r2SCAN ΔSCF on r2SCAN+rVV10 geometries gives a C atom (in CHFeO2; bonded to H and 2 O) of the adsorbed product of the step O-Fe(C5H5)* + HCOOH → O-Fe(O2CH)* + CpH (earlier: FeCp2 binds at O-H and loses Cp as CpH) on SiO2(101) (α-cristobalite, single SiOH: 4.9 nm⁻²) (coverage = 0.61/nm2) (remark: its lab check passed, but had no case like this; the product may have lower forms; less sure, as electrons probably drifted into a level that the hole pulls down) a core-level C 1s binding energy (from the vacuum level of the adsorbate-free surface, calibrated to one measured line) of 294.18 eV.